DFT results

LAK on r2SCAN geometries run on amorphous Ga-Zn oxide (Ga:Zn = 1:5), Zn atom (bonded to 3 O; to 4 O without the defect; 2.02 Å from the defect) at an O vacancy (charge 0; the missing O was bonded to 4 Zn; nearest metals Zn at 1.6 Å, Zn at 1.7 Å, Zn at 1.7 Å, Zn at 2.0 Å and Zn at 3.1 Å) (remark: such values missed their lab check; a learned potential made the glass) finished: ⁶⁷Zn quadrupolar coupling constant C_Q = 38.1 MHz
r2SCAN run on amorphous oxide with a metal composition of In:Ga:Zn = 2:1:3, Zn atom (bonded to 4 O; 3.72 Å from the defect) at an O vacancy holding one H (charge +1; as H on metal; the missing O was bonded to 2 In and 2 Zn; nearest metals Zn at 2.0 Å, In at 2.1 Å, In at 2.4 Å, Zn at 2.5 Å and Zn at 3.5 Å) (remark: such values missed their lab check; a learned potential made the glass) finished: ⁶⁷Zn quadrupolar coupling constant C_Q = 19.0 MHz, η (EFG) = 0.62
HSE06 on r2SCAN geometries run on amorphous oxide with a metal composition of In:Ga:Zn = 4:2:3, Zn atom (bonded to 3 O; to 5 O without the defect; 1.95 Å from the defect) at an O vacancy holding one H (charge -1; as H on metal; the missing O was bonded to 1 In, 1 Ga and 2 Zn; nearest metals Ga at 1.7 Å, Zn at 1.9 Å, Zn at 1.9 Å, In at 2.6 Å and Ga at 3.2 Å) (remark: such values missed their lab check; a learned potential made the glass; metals trap two of the electrons, and in HSE06 such forms are almost never as stable as charge +1) finished: ⁶⁷Zn quadrupolar coupling constant C_Q = 17.4 MHz
LAK on r2SCAN geometries run on amorphous indium-zinc oxide (1:5 In:Zn), Zn atom (bonded to 5 O at 1.96 to 2.23 Å), defect-free, quenched sample 6 (remark: such values missed their lab check; a learned potential made the glass; the sign means little, as η is near 1) finished: ⁶⁷Zn quadrupolar coupling constant C_Q = -20.2 MHz
LAK on r2SCAN geometries run on amorphous indium-zinc oxide (1:2 In:Zn), Zn atom (bonded to 4 O at 1.89 to 2.05 Å), defect-free, quenched sample 5 (remark: such values missed their lab check; a learned potential made the glass) finished: ⁶⁷Zn quadrupolar coupling constant C_Q = -22.2 MHz
r2SCAN run on amorphous In-Ga-Zn oxide (In:Ga:Zn = 2:1:1), Zn atom (neighbours O at 1.86, 1.94, 2.05 and 2.12 Å; nearest metal Zn at 2.71 Å; 2.72 Å from the defect) at an O vacancy (charge +2; the missing O was bonded to 2 In, 1 Ga and 1 Zn; nearest metals In at 2.1 Å, Ga at 2.4 Å, In at 2.7 Å, Zn at 2.7 Å and In at 3.5 Å) (remark: such values missed their lab check; a learned potential made the glass) finished: ⁶⁷Zn quadrupolar coupling constant C_Q = -26.7 MHz, η (EFG) = 0.87
LAK on r2SCAN geometries run on amorphous oxide with a metal composition of In:Ga:Zn = 1:1:4, Zn atom (bonded to 4 O at 1.96 to 2.10 Å), defect-free, quenched sample 6 (remark: such values missed their lab check; a learned potential made the glass) finished: ⁶⁷Zn quadrupolar coupling constant C_Q = 18.0 MHz
LAK on r2SCAN geometries run on amorphous Ga-Zn oxide (Ga:Zn = 1:1), Zn atom (bonded to 4 O; 3.99 Å from the defect) at interstitial H (charge -1; as H on metal; nearest metals Ga at 1.5 Å, Zn at 2.8 Å, Zn at 2.9 Å, Ga at 3.1 Å and Ga at 3.2 Å) (remark: such values missed their lab check; a learned potential made the glass; usually not the lowest form at this charge; the sign means little, as η is near 1) finished: ⁶⁷Zn quadrupolar coupling constant C_Q = 25.6 MHz
HSE06 on r2SCAN geometries run on non-crystalline InGaZnO4 formed by cooling at 3 kelvin per picosecond, Zn atom (bonded to 4 O; 3.72 Å from the defect) at an O vacancy holding one H (charge -1; as H on metal; the missing O was bonded to 1 In, 1 Ga and 1 Zn; nearest metals Ga at 1.6 Å, In at 1.9 Å, Zn at 1.9 Å, Ga at 3.2 Å and In at 3.5 Å) (remark: such values missed their lab check; a learned potential made the glass; metals trap two of the electrons, and in HSE06 such forms are almost never as stable as charge +1; includes a lasting rearrangement of the glass) finished: ⁶⁷Zn quadrupolar coupling constant C_Q = -35.5 MHz
r2SCAN run on amorphous In-Ga-Zn oxide (In:Ga:Zn = 1:3:6), Zn atom (with a share of the trapped electrons; neighbours O at 1.95, 2.06 and 2.10 Å; nearest metal Zn at 2.42 Å; 2.85 Å from the defect) at interstitial H (charge -1; as a hydroxyl; nearest metals Zn at 2.6 Å, Zn at 2.7 Å, Zn at 2.9 Å, Ga at 3.0 Å and In at 3.2 Å) (remark: such values missed their lab check; a learned potential made the glass; it may ionize in a larger cell; metals trap two of the electrons, and in HSE06 such forms are almost never as stable as charge +1) finished: ⁶⁷Zn quadrupolar coupling constant C_Q = -19.9 MHz, η (EFG) = 0.70
r2SCAN with semicore states run on amorphous gallium-zinc oxide (1:2 Ga:Zn), Zn atom (bonded to 4 O at 1.84 to 2.01 Å), defect-free, quenched sample 7 (remark: such values missed their lab check; a learned potential made the glass) finished: ⁶⁷Zn quadrupolar coupling constant C_Q = 21.3 MHz
HSE06 on r2SCAN geometries run on amorphous oxide with a metal composition of In:Ga:Zn = 3:1:2, Zn atom (bonded to 4 O; 3.99 Å from the defect) at interstitial H (charge -1; as a hydroxyl; nearest metals Ga at 2.3 Å, Zn at 2.6 Å, In at 2.7 Å, Ga at 2.8 Å and In at 2.8 Å) (remark: such values missed their lab check; a learned potential made the glass; it may ionize in a larger cell; metals trap two of the electrons, and in HSE06 such forms are almost never as stable as charge +1) finished: ⁶⁷Zn quadrupolar coupling constant C_Q = 14.0 MHz